1. Ba2Pd6GaAl [R-3m]: DFT-r2SCAN ⟨q_Bader⟩(Ba) 1.33 e, ⟨q_Bader⟩(Pd) -0.80 e, ⟨q_Bader⟩(Ga) 0.32 e, ⟨q_Bader⟩(Al) 1.83 e
2. monoclinic AlBi2ClS4 [C2/m, no. 12]: r2SCAN+rVV10 ⟨q_Bader⟩(Bi) 1.42 e, ⟨q_Bader⟩(Al) 2.34 e, ⟨q_Bader⟩(S) -1.12 e, ⟨q_Bader⟩(Cl) -0.70 e
3. hexagonal Nb3Se6Sn [P6_322, no. 182]: DFT-r2SCAN ⟨q_Bader⟩(Sn) 1.04 e, ⟨q_Bader⟩(Nb) 1.42 e, ⟨q_Bader⟩(Se) -0.88 e
4. tetragonal CaPt4Si4Y [P4mm, no. 99]: DFT-r2SCAN ⟨q_Bader⟩(Ca) 1.43 e, ⟨q_Bader⟩(Y) 1.81 e, ⟨q_Bader⟩(Pt) -1.77 e, ⟨q_Bader⟩(Si) 0.96 e
5. InGaF4 [C2/c]: DFT-r2SCAN ⟨q_Bader⟩(In) 0.94 e, ⟨q_Bader⟩(Ga) 2.18 e, ⟨q_Bader⟩(F) -0.78 e
6. Ba6Rh2Ag [C2/m]: DFT-r2SCAN ⟨q_Bader⟩(Ba) 0.88 e, ⟨q_Bader⟩(Rh) -1.84 e, ⟨q_Bader⟩(Ag) -1.58 e
7. tetragonal GaRuScZr [P4mm, no. 99]: DFT-r2SCAN ⟨q_Bader⟩(Sc) 1.49 e, ⟨q_Bader⟩(Zr) 1.38 e, ⟨q_Bader⟩(Ru) -1.71 e, ⟨q_Bader⟩(Ga) -1.16 e
8. Fe3Co3Ni2 [Immm]: DFT-r2SCAN ⟨q_Bader⟩(Fe) 0.31 e, ⟨q_Bader⟩(Co) -0.17 e, ⟨q_Bader⟩(Ni) -0.22 e
9. cubic Bi2O7Rh2 [Fd-3m, no. 227]: DFT-r2SCAN ⟨q_Bader⟩(Bi) 2.03 e, ⟨q_Bader⟩(Rh) 1.61 e, ⟨q_Bader⟩(O) -1.04 e
10. tetragonal Au3MoPd12 [P4/mmm, no. 123]: DFT-r2SCAN ⟨q_Bader⟩(Mo) 1.11 e, ⟨q_Bader⟩(Pd) -0.05 e, ⟨q_Bader⟩(Au) -0.18 e
11. orthorhombic CrS3U [Pnma, no. 62]: DFT-r2SCAN ⟨q_Bader⟩(Cr) 1.29 e, ⟨q_Bader⟩(U) 2.08 e, ⟨q_Bader⟩(S) -1.12 e
12. orthorhombic FeNbV [Imma, no. 74]: DFT-r2SCAN ⟨q_Bader⟩(Nb) 0.62 e, ⟨q_Bader⟩(V) 0.29 e, ⟨q_Bader⟩(Fe) -0.91 e
13. monoclinic FFeO4P [C2/c, no. 15]: r2SCAN+U ⟨q_Bader⟩(Fe) 2.13 e, ⟨q_Bader⟩(P) 3.89 e, ⟨q_Bader⟩(O) -1.33 e, ⟨q_Bader⟩(F) -0.72 e
14. monoclinic Cu8GaZn2 [C2/m, no. 12]: DFT-r2SCAN ⟨q_Bader⟩(Cu) -0.08 e, ⟨q_Bader⟩(Zn) 0.20 e, ⟨q_Bader⟩(Ga) 0.25 e
15. orthorhombic NiO9P3 [Pccn, no. 56]: r2SCAN+U ⟨q_Bader⟩(Ni) 1.65 e, ⟨q_Bader⟩(P) 3.90 e, ⟨q_Bader⟩(O) -1.48 e
16. trigonal O14Rb3V5 [P31m, no. 157]: DFT-r2SCAN ⟨q_Bader⟩(Rb) 0.90 e, ⟨q_Bader⟩(V) 2.29 e, ⟨q_Bader⟩(O) -1.01 e
17. tetragonal PtSc2Zn [P4/mmm, no. 123]: DFT-r2SCAN ⟨q_Bader⟩(Sc) 1.57 e, ⟨q_Bader⟩(Pt) -2.12 e, ⟨q_Bader⟩(Zn) -1.02 e
18. tetragonal AuLaMgSi2 [I-4m2, no. 119]: DFT-r2SCAN ⟨q_Bader⟩(La) 1.50 e, ⟨q_Bader⟩(Mg) 1.58 e, ⟨q_Bader⟩(Au) -1.28 e, ⟨q_Bader⟩(Si) -0.90 e
19. trigonal GaRu3Ti2 [P-3m1, no. 164]: DFT-r2SCAN ⟨q_Bader⟩(Ti) 1.46 e, ⟨q_Bader⟩(Ru) -1.07 e, ⟨q_Bader⟩(Ga) 0.29 e
20. monoclinic Ni4P16V [C2/c, no. 15]: DFT-r2SCAN ⟨q_Bader⟩(V) 1.22 e, ⟨q_Bader⟩(Ni) 0.22 e, ⟨q_Bader⟩(P) -0.13 e
21. K2Na2W3MoO12 [Amm2]: r2SCAN+U ⟨q_Bader⟩(K) 0.84 e, ⟨q_Bader⟩(Na) 0.91 e, ⟨q_Bader⟩(W) 3.01 e, ⟨q_Bader⟩(Mo) 2.33 e, ⟨q_Bader⟩(O) -1.24 e
22. hexagonal MoSiV [P-62m, no. 189]: DFT-r2SCAN ⟨q_Bader⟩(V) 0.83 e, ⟨q_Bader⟩(Mo) 0.20 e, ⟨q_Bader⟩(Si) -1.03 e
23. trigonal CsHoO8Se2 [P-3, no. 147]: DFT-r2SCAN ⟨q_Bader⟩(Cs) 0.92 e, ⟨q_Bader⟩(Ho) 2.33 e, ⟨q_Bader⟩(Se) 3.03 e, ⟨q_Bader⟩(O) -1.16 e
24. tetragonal CuLa2Pt3Sb4 [P-4m2, no. 115]: DFT-r2SCAN ⟨q_Bader⟩(La) 1.63 e, ⟨q_Bader⟩(Pt) -1.21 e, ⟨q_Bader⟩(Cu) -0.12 e, ⟨q_Bader⟩(Sb) 0.12 e
25. tetragonal IrNi2Ru [I-4m2, no. 119]: DFT-r2SCAN ⟨q_Bader⟩(Ni) 0.14 e, ⟨q_Bader⟩(Ru) 0.14 e, ⟨q_Bader⟩(Ir) -0.42 e
26. monoclinic Ca2N4PaPu [P2/m, no. 10]: DFT-r2SCAN ⟨q_Bader⟩(Ca) 1.45 e, ⟨q_Bader⟩(Pa) 2.42 e, ⟨q_Bader⟩(Pu) 1.81 e, ⟨q_Bader⟩(N) -1.78 e
27. InSb3F18 [P-3c1]: r2SCAN+rVV10 ⟨q_Bader⟩(In) 2.27 e, ⟨q_Bader⟩(Sb) 3.39 e, ⟨q_Bader⟩(F) -0.69 e
28. rhombohedral In3Rh2Ti2 [R-3m, no. 166]: DFT-r2SCAN ⟨q_Bader⟩(Ti) 1.35 e, ⟨q_Bader⟩(Rh) -1.52 e, ⟨q_Bader⟩(In) 0.11 e
29. tetragonal Sb3Y2Zr [I4/mmm, no. 139]: r2SCAN+rVV10 ⟨q_Bader⟩(Y) 1.69 e, ⟨q_Bader⟩(Zr) 1.57 e, ⟨q_Bader⟩(Sb) -1.65 e
30. rhombohedral Br6CdSnTl2 [R3, no. 146]: r2SCAN+rVV10 ⟨q_Bader⟩(Tl) 0.72 e, ⟨q_Bader⟩(Cd) 1.08 e, ⟨q_Bader⟩(Sn) 1.22 e, ⟨q_Bader⟩(Br) -0.63 e
31. triclinic O4PuRb5 [P-1, no. 2]: r2SCAN+rVV10 ⟨q_Bader⟩(Rb) 0.69 e, ⟨q_Bader⟩(Pu) 2.30 e, ⟨q_Bader⟩(O) -1.36 e
32. tetragonal Ba2Cu3NdO6 [P4/mmm, no. 123]: r2SCAN+U ⟨q_Bader⟩(Ba) 1.54 e, ⟨q_Bader⟩(Nd) 2.19 e, ⟨q_Bader⟩(Cu) 0.85 e, ⟨q_Bader⟩(O) -1.31 e